First-principles data

zinc(II) sulfide, film, in (110) orientation,, with a thickness of about 10 Å | GGA-PBEsol | lattice constant a 3.786 Å | cell length b 5.355 Å | mean nearest-neighbour (NN) spacing 2.278 Å | thickness between the outermost atoms 7.860 Å
HfZr2N3 in Pmmn, Ti substituting for Hf, 1 in 4 | GGA-PBE | lattice constant a 3.217 Å | cell length b 4.559 Å | cell length c 9.686 Å | mean dopant-site bond length (CN = 6) 2.250 Å | atomic volume change ΔΩ/Ω0 -1.187 %
ordered W0.5Mo0.5Se2 in P-6m2, vanadium substituting for Mo, +2.4% biaxial strain in the (0001) plane, 1/4 doping | PBE+D3(BJ) | lattice constant a 3.358 Å | cell length c 12.51 Å | mean dopant-site bond length (CN = 6) 2.492 Å | atomic volume change ΔΩ/Ω0 -1.050 %
Cu5ZnS4Te2 in P3m1, P substituting for S (P_S) (site 3 of 4), 25% P-doped | PBE+D3(BJ) | lattice constant a 3.784 Å | mean dopant-site bond length (CN = 4) 2.220 Å | atomic volume change ΔΩ/Ω0 -0.355 %
InAlPSb in R3m | GGA-PBEsol | lattice constant a 4.211 Å | cell length c 21.07 Å
Li-Co compound LiCo2 in P6_3/mmc | GGA-PBEsol | lattice constant a 4.670 Å | cell length c 7.545 Å
antimony(III) selenide, two-dimensional (2D) nanosheet | GGA-PBEsol | lattice constant a 3.998 Å | thickness between the outermost atoms 6.841 Å
ordered Mg0.75Cd0.25, film, in (0001) orientation,, with a thickness of about 10 Å | GGA-PBE | lattice constant a 6.299 Å | mean nearest-neighbour (NN) spacing 3.137 Å | thickness between the outermost atoms 7.919 Å
SrPbPI in R3m | rev-vdW-DF2 | lattice constant a 4.331 Å | cell length c 24.44 Å | crystallographic density Dx 5.680 g/cm3 | mean nearest-neighbour (NN) spacing 3.022 Å | mean layer spacing 8.146 Å
Pb2ZrGeO6 in I4mm, N substituting for O (site 3 of 3), 8.33% N | GGA-PBEsol | lattice constant a 5.608 Å | cell length c 8.099 Å | mean dopant-site bond length (CN = 2) 2.066 Å | atomic volume change ΔΩ/Ω0 0.814 %
ordered W0.5Mo0.5S2 in P-6m2, Bi substituting for W (Bi_W), substitution level 1/4 | PBE+D3(BJ) | lattice constant a 3.258 Å | cell length c 11.92 Å | mean dopant-site bond length (CN = 6) 2.620 Å | atomic volume change ΔΩ/Ω0 5.338 %
CaBe2Ge2 (calcium beryllium germanide) in Cmme, Pb substituting for Ge (Pb_Ge) (4-fold site), substitution level 1/12 | GGA-PBE | lattice constant a 5.781 Å | cell length b 5.774 Å | cell length c 9.905 Å | mean dopant-site bond length (CN = 4) 2.576 Å | atomic volume change ΔΩ/Ω0 3.037 %
InGa2Al2Sb5 in Cm, Ge substituting for Sb (next to 1 Al and 3 In), 1 in 15 | GGA-PBE | lattice constant a 7.680 Å | cell length b 4.439 Å | cell length c 18.29 Å | mean dopant-site bond length (CN = 4) 2.585 Å | atomic volume change ΔΩ/Ω0 -1.923 %
β-strontium disilicide, La substituting for Sr (La_Sr), substitution level 1/10 | r²SCAN | lattice constant a 4.450 Å | cell length c 13.76 Å | mean dopant-site bond length (CN = 12) 3.278 Å | atomic volume change ΔΩ/Ω0 -0.364 %
La2NP in R-3m, C substituting for N (C_N), biaxially strained by +1% in the (0001) plane ({111} in cubic notation), substituted fraction 1/7 | GGA-PBE | lattice constant a 4.025 Å | cell length c 19.88 Å | mean dopant-site bond length (CN = 6) 2.785 Å | atomic volume change ΔΩ/Ω0 0.510 %
GeSb2SeTe3, Pb substituting for Sb (Pb_Sb) (site 2 of 2) in a sheet, biaxially strained in plane by +1%, doped at 1 in 8 | GGA-PBEsol | lattice constant a 4.167 Å | thickness between the outermost atoms 10.80 Å | mean dopant-site bond length (CN = 6) 3.137 Å | relative change in area per atom 0.000 %
TiSi2C3 in P63mc, N substituting for C (next to 1 Si and 3 Ti), 5.56% N | r²SCAN | lattice constant a 3.140 Å | cell length c 15.71 Å | mean dopant-site bond length (CN = 4) 1.941 Å | atomic volume change ΔΩ/Ω0 -0.513 %
WMoO2S2 in P-6m2, In substituting for Mo (In_Mo), biaxially strained by -1% in the ordered crystal's own (0001) plane, 1 out of 4 | PBE+D3(BJ) | lattice constant a 2.939 Å | cell length c 11.20 Å | mean dopant-site bond length (CN = 6) 2.195 Å | atomic volume change ΔΩ/Ω0 -0.897 %
zinc indium selenide in I-4 | GGA-PBEsol | lattice constant a 5.668 Å | cell length c 11.48 Å [experimental value: a = 5.711, c = 11.42 Å (defect chalcopyrite, 298 K)]
Li-Au-Cd compound Li2AuCd in Fm-3m, Ag substituting for Cd (Ag_Cd), substitution level 1/8 | r²SCAN | lattice constant a 6.294 Å | mean dopant-site bond length (CN = 8) 2.657 Å | atomic volume change ΔΩ/Ω0 -0.789 %
Ti8CN3 in Cmmm, O substituting for N (site 2 of 2), 1 in 6 | GGA-PBEsol | lattice constant a 6.957 Å | cell length b 6.964 Å | cell length c 6.051 Å | mean dopant-site bond length (CN = 6) 2.071 Å | atomic volume change ΔΩ/Ω0 -0.137 %
ordered Ga0.25Al0.75As in Amm2 | GGA-PBEsol | lattice constant a 4.025 Å | cell length b 8.043 Å | cell length c 11.36 Å
KLaTi2O6 (potassium lanthanum titanium oxide) in Cm | GGA-PBE | lattice constant a 5.606 Å | cell length b 5.585 Å | cell length c 7.856 Å
PdSeS in Pca2_1, Te substituting for Se (Te_Se), substitution level 1/8 | GGA-PBEsol | lattice constant a 5.618 Å | cell length b 7.596 Å | cell length c 5.725 Å | mean dopant-site bond length (CN = 3) 2.521 Å | atomic volume change ΔΩ/Ω0 1.517 %
ZrNbC2 in R-3m | GGA-PBEsol | lattice constant a 3.211 Å | cell length c 15.79 Å | crystallographic density Dx 7.354 g/cm3 | mean nearest-neighbour (NN) spacing 2.256 Å | shortest interatomic contact 2.238 Å
La2RuFeSi2 (lanthanum ruthenium iron silicide) in P-4m2 | GGA-PBE | lattice constant a 4.177 Å | cell length c 7.198 Å | crystallographic density Dx 6.490 g/cm3 | mean nearest-neighbour (NN) spacing 2.617 Å | mean interatomic distance between iron and its 4 nearest neighbouring atoms 2.390 Å
Pt-Ag-Cu-Al compound Pt5AgCu3Al3 in P2/m, Au substituting for Pt (Au_Pt) (next to 2 Ag, 4 Al, 4 Cu and 2 Pt), 10% Au-doped | GGA-PBEsol | lattice constant a 5.575 Å | cell length b 3.591 Å | cell length c 8.756 Å | mean dopant-site bond length (CN = 12) 2.733 Å | atomic volume change ΔΩ/Ω0 0.776 %
ordered Sn0.25Si0.75O2 in Immm, Al substituting for Si (Al_Si) (6-fold site), substitution level 1/12 | GGA-PBE | lattice constant a 5.700 Å | cell length b 6.146 Å | cell length c 6.355 Å | mean dopant-site bond length (CN = 6) 1.918 Å | atomic volume change ΔΩ/Ω0 1.197 %
β-silicon nitride in P6_3/m, C substituting for N (C_N) (site 1 of 2), substitution level 1/16 | GGA-PBEsol | lattice constant a 7.663 Å | cell length c 2.937 Å | mean dopant-site bond length (CN = 3) 1.807 Å | atomic volume change ΔΩ/Ω0 1.281 %
ordered GaP0.75As0.25 in Cm, Si substituting for P (Si_P) (site 1 of 3), 16.7% Si-doped | GGA-PBE | lattice constant a 13.21 Å | cell length b 3.945 Å | cell length c 6.784 Å | mean dopant-site bond length (CN = 4) 2.405 Å | atomic volume change ΔΩ/Ω0 1.058 %
VW2NbS8 (vanadium tungsten niobium sulfide) in Pmm2 | PBE+D3(BJ) | lattice constant a 3.188 Å | cell length b 11.93 Å | cell length c 5.521 Å
La4Bi3 in I-43d, Mg substituting for Bi, 16.7% Mg | GGA-PBE | lattice constant a 9.892 Å | mean dopant-site bond length (CN = 8) 3.489 Å | atomic volume change ΔΩ/Ω0 0.156 %